First-principles data

Q: What does HSE06+D3(BJ) give for monoclinic C₂₆H₁₀F₄S₄ (P2₁/c, No. 14) (1 GPa)?
A: The CBM effective mass is 8.98 m₀.

Task: estimate the HSE06+BSE result for trigonal C₆H₁₆ClN (P31c, No. 159) (1.5 GPa).
Answer: binding energy E_bind of the lowest momentum-direct exciton 1.472 eV, photon energy of the first optically allowed exciton resonance 6.331 eV and n at 589 nm including e–h interaction 1.723